## NpOs2Si2 (space group I4/mmm, no. 139)
r2SCAN meta-GGA results
Vzz(Os): 13.7 ×10²¹ V/m²
η of the EFG at Os: 0.09
Os quadrupolar coupling constant CQ (absolute value): 285 MHz
highest NQR transition frequency for Os: 143 MHz

## Nb4Ru5Ir4 (space group I4/m, no. 87)
r2SCAN meta-GGA results
Vzz(Ir): -1.33 ×10²¹ V/m²
η of the EFG at Ir: 0.48